Simulation summary

Within r2SCAN, Zr diffusion along the coincidence interface of Cu(111) with Si-terminated 3C-SiC(111) (matched at 13:9 surface cells, rotated by 13.9°, SiC strained by -1.4% and -1.4%) (remark: this method missed its lab check; an idealized interface; may depend on the cell's width) is found to have an energy of the Zr_Cu–V_Cu pair relative to the most stable Zr state there of 0.59 eV.